DFT results

Calculations on HfLaAlON glass (27.6 at.% Hf, 8.9 at.% La, 2.3 at.% Al, 39.1 at.% O and 22 at.% N) with r2SCAN+rVV10 (remark: a learned potential made the glass) yield a density of 8.55 g/cm³. With r2SCAN+rVV10, we obtain for Te-Ge glass (32 at.% Ge, balance Te) (remark: a learned potential made the glass) a density of 5.46 g/cm³.